Simulation summary

compound	space group	method	result
YTi3Bi4	Fmmm	r2SCAN	Im ε_inter at ħω = 0.5 eV 32; Im ε_inter at ħω = 0.75 eV 28; Im ε_inter at ħω = 1 eV 35; Im ε_inter at ħω = 1.25 eV 36; Im ε_inter at ħω = 1.5 eV 31; Im ε_inter at ħω = 2 eV 23
Mg8PdPt2	Immm	r2SCAN	Im ε_inter at ħω = 3 eV 8.2; Im ε_inter at ħω = 5 eV 3.0
Ca₃LaPd₂ intermetallic	No. 26	r2SCAN	Im ε_inter at ħω = 3 eV 6.8; Im ε_inter at ħω = 5 eV 4.7
LaScCu₁₀ intermetallic	No. 47	r2SCAN	Im ε_inter at ħω = 0.5 eV 107; Im ε_inter at ħω = 0.75 eV 62; Im ε_inter at ħω = 1 eV 32; Im ε_inter at ħω = 1.25 eV 19; Im ε_inter at ħω = 1.5 eV 12; Im ε_inter at ħω = 2 eV 10
Rh₂CuZn₃ intermetallic	No. 123	r2SCAN	Im ε_inter at ħω = 0.5 eV 31; Im ε_inter at ħω = 0.75 eV 27; Im ε_inter at ħω = 1 eV 27; Im ε_inter at ħω = 1.25 eV 24; Im ε_inter at ħω = 1.5 eV 21; Im ε_inter at ħω = 2 eV 20
Mg₃Ag₆In₂ intermetallic	No. 12	r2SCAN	Im ε_inter at ħω = 0.5 eV 93; Im ε_inter at ħω = 0.75 eV 58; Im ε_inter at ħω = 1 eV 28; Im ε_inter at ħω = 1.25 eV 17; Im ε_inter at ħω = 1.5 eV 16; Im ε_inter at ħω = 2 eV 23
HfZr₂Ni₂AuZn₃	No. 38	r2SCAN	Im ε_inter at ħω = 0.5 eV 80; Im ε_inter at ħω = 0.75 eV 33; Im ε_inter at ħω = 1 eV 22; Im ε_inter at ħω = 1.25 eV 17; Im ε_inter at ħω = 1.5 eV 22; Im ε_inter at ħω = 2 eV 34
Y3Pd2Cu4	C2/m	r2SCAN	Im ε_inter at ħω = 3 eV 12; Im ε_inter at ħω = 5 eV 5.2
Ag2Nb3TeS6	Amm2	r2SCAN	Im ε_inter at ħω = 0.5 eV 3.4; Im ε_inter at ħω = 0.75 eV 0.64; Im ε_inter at ħω = 1 eV 1.3; Im ε_inter at ħω = 1.25 eV 1.4; Im ε_inter at ħω = 1.5 eV 2.8; Im ε_inter at ħω = 2 eV 9.5
iridium indium boride Ir₅In₂B₄	No. 8	r2SCAN	Im ε_inter at ħω = 3 eV 17; Im ε_inter at ħω = 5 eV 12
Cu₄ZnSn intermetallic	No. 216	r2SCAN	Im ε_inter at ħω = 0.5 eV 38; Im ε_inter at ħω = 0.75 eV 55; Im ε_inter at ħω = 1 eV 63; Im ε_inter at ħω = 1.25 eV 83; Im ε_inter at ħω = 1.5 eV 46; Im ε_inter at ħω = 2 eV 18
Ba3Zn2Sn3	Cmcm	r2SCAN	Im ε_inter at ħω = 3 eV 11; Im ε_inter at ħω = 5 eV 6.5
TiIr3Al2	P4/mmm	r2SCAN	Im ε_inter at ħω = 3 eV 15; Im ε_inter at ħω = 5 eV 11
yttrium platinum germanide YPt₂Ge	No. 63	r2SCAN	Im ε_inter at ħω = 0.5 eV 19; Im ε_inter at ħω = 0.75 eV 17; Im ε_inter at ħω = 1 eV 18; Im ε_inter at ħω = 1.25 eV 23; Im ε_inter at ħω = 1.5 eV 21; Im ε_inter at ħω = 2 eV 18
ScIrAl	Pnma	r2SCAN	Im ε_inter at ħω = 0.5 eV 59; Im ε_inter at ħω = 0.75 eV 47; Im ε_inter at ħω = 1 eV 39; Im ε_inter at ħω = 1.25 eV 32; Im ε_inter at ħω = 1.5 eV 24; Im ε_inter at ħω = 2 eV 16
Y₃Cu₃Ga intermetallic	No. 12	r2SCAN	Im ε_inter at ħω = 3 eV 6.7; Im ε_inter at ħω = 5 eV 6.8
Zn₂Ga₂Sn intermetallic	No. 139	r2SCAN	Im ε_inter at ħω = 0.5 eV 98; Im ε_inter at ħω = 0.75 eV 81; Im ε_inter at ħω = 1 eV 80; Im ε_inter at ħω = 1.25 eV 67; Im ε_inter at ħω = 1.5 eV 60; Im ε_inter at ħω = 2 eV 30
Nb₂WSeS₅	No. 8	r²SCAN+rVV10	Im ε_inter at ħω = 3 eV 12; Im ε_inter at ħω = 5 eV 12
scandium cobalt germanide Sc₃Co₂Ge₇	No. 65	r2SCAN	Im ε_inter at ħω = 0.5 eV 59; Im ε_inter at ħω = 0.75 eV 32; Im ε_inter at ħω = 1 eV 30; Im ε_inter at ħω = 1.25 eV 27; Im ε_inter at ħω = 1.5 eV 28; Im ε_inter at ħω = 2 eV 27
ZrRhPd	Cm	r2SCAN	Im ε_inter at ħω = 0.5 eV 33; Im ε_inter at ħω = 0.75 eV 34; Im ε_inter at ħω = 1 eV 31; Im ε_inter at ħω = 1.25 eV 28; Im ε_inter at ħω = 1.5 eV 26; Im ε_inter at ħω = 2 eV 25
gold iridium telluride AuIrTe₄	No. 10	r²SCAN+rVV10	Im ε_inter at ħω = 0.5 eV 4.4; Im ε_inter at ħω = 0.75 eV 12; Im ε_inter at ħω = 1 eV 21; Im ε_inter at ħω = 1.25 eV 26; Im ε_inter at ħω = 1.5 eV 25; Im ε_inter at ħω = 2 eV 24
magnesium nickel silicide MgNi₄Si₂	No. 140	r2SCAN	Im ε_inter at ħω = 0.5 eV 63; Im ε_inter at ħω = 0.75 eV 36; Im ε_inter at ħω = 1 eV 27; Im ε_inter at ħω = 1.25 eV 21; Im ε_inter at ħω = 1.5 eV 22; Im ε_inter at ħω = 2 eV 13
Ti2VIr	P42/mmc	r2SCAN	Im ε_inter at ħω = 0.5 eV 79; Im ε_inter at ħω = 0.75 eV 61; Im ε_inter at ħω = 1 eV 45; Im ε_inter at ħω = 1.25 eV 42; Im ε_inter at ħω = 1.5 eV 44; Im ε_inter at ħω = 2 eV 32
Mn4ZnC2P	P-6m2	r2SCAN	Im ε_inter at ħω = 3 eV 16; Im ε_inter at ħω = 5 eV 11
scandium hafnium silicide Sc₃HfSi₈	No. 25	r2SCAN	Im ε_inter at ħω = 3 eV 17; Im ε_inter at ħω = 5 eV 12
Fe₅RhIr₂ intermetallic	No. 139	r2SCAN	Im ε_inter at ħω = 0.5 eV 69; Im ε_inter at ħω = 0.75 eV 60; Im ε_inter at ħω = 1 eV 36; Im ε_inter at ħω = 1.25 eV 28; Im ε_inter at ħω = 1.5 eV 21; Im ε_inter at ħω = 2 eV 22
yttrium platinum phosphide YPt₈P₂	No. 12	r2SCAN	Im ε_inter at ħω = 0.5 eV 77; Im ε_inter at ħω = 0.75 eV 54; Im ε_inter at ħω = 1 eV 39; Im ε_inter at ħω = 1.25 eV 30; Im ε_inter at ħω = 1.5 eV 28; Im ε_inter at ħω = 2 eV 21
Hf3RhIrCuAl3	P-6	r2SCAN	Im ε_inter at ħω = 0.5 eV 10; Im ε_inter at ħω = 0.75 eV 20; Im ε_inter at ħω = 1 eV 40; Im ε_inter at ħω = 1.25 eV 45; Im ε_inter at ħω = 1.5 eV 33; Im ε_inter at ħω = 2 eV 23
orthorhombic ScRuSi	-	r2SCAN	Im ε_inter at ħω = 3 eV 15; Im ε_inter at ħω = 5 eV 10
La2Pd2SiP	P-6m2	r2SCAN	Im ε_inter at ħω = 3 eV 9.5; Im ε_inter at ħω = 5 eV 7.7
Ni₂IrAu intermetallic	No. 123	r2SCAN	Im ε_inter at ħω = 0.5 eV 139; Im ε_inter at ħω = 0.75 eV 90; Im ε_inter at ħω = 1 eV 75; Im ε_inter at ħω = 1.25 eV 44; Im ε_inter at ħω = 1.5 eV 41; Im ε_inter at ħω = 2 eV 22
Ca2Zn2I	P63/mmc	r²SCAN+rVV10	Im ε_inter at ħω = 0.5 eV 31; Im ε_inter at ħω = 0.75 eV 7.9; Im ε_inter at ħω = 1 eV 15; Im ε_inter at ħω = 1.25 eV 12; Im ε_inter at ħω = 1.5 eV 8.0; Im ε_inter at ħω = 2 eV 6.2